Li7Sn2 (space group No. 65), Sn-site In (InSn) (next to 14 Li), 1 in every 8 substituted by GGA-PBEsol => substitution energy 0.90 eV
Ge3Si (space group No. 115), Si-site Ga (GaSi), 1 in every 16 substituted by DFT-LDA (remark: doubtful: it includes the strain energy of another functional's geometry) => substitution energy 0.05 eV
W3GeSi5 (space group No. 8), Si-site Ga (GaSi) (site 5 of 5), 1 in every 15 substituted by GGA-PBE => substitution energy 0.41 eV
KNbO3 (space group P4mm), Cl substituting for O (6-fold site), 1 in 24 by GGA-PBE => substitution energy 2.39 eV
TaNb2N3 (space group No. 187), Ta-site W (WTa), 1 in every 4 substituted by r²SCAN (remark: doubtful: it includes the strain energy of another functional's geometry) => substitution energy 1.69 eV
V2AlC MAX phase, Al-site Zn (Zn_{Al}), 1 in every 8 substituted by GGA-PBE => substitution energy 0.56 eV
TiO2 (space group I41/amd), Al substituting for Ti, under +2.4% of biaxial strain in the (001) plane, 1 in 8 by SevenNet-0+D3(BJ) (machine-learned potential) => substitution energy 0.97 eV
Ti2NbVO8 (space group No. 1), Ti-site Co (Co_{Ti}) (site 2 of 2), 1 in every 6 substituted by DFT-LDA => substitution energy 5.89 eV
Pb2SSe (space group No. 166), S-site Bi (BiS), 1 in every 7 substituted by GGA-PBEsol (remark: doubtful) => substitution energy 2.24 eV
LaGd3O6 (space group No. 6), O-site P (PO) (site 1 of 6), 1 in every 18 substituted by MACE-MPA-0 (machine-learned potential) => substitution energy 5.32 eV
MgZnO2 (space group No. 156), Zn-site Ag (AgZn), +3% biaxial strain in the (0001) plane, 1/9 doping by DFT-LDA (remark: doubtful: it includes the strain energy of another functional's geometry) => substitution energy 3.83 eV
C15 Laves phase BaPd2 (space group No. 227), Pd-site Li (LiPd), 1 in every 16 substituted by r²SCAN => substitution energy 0.96 eV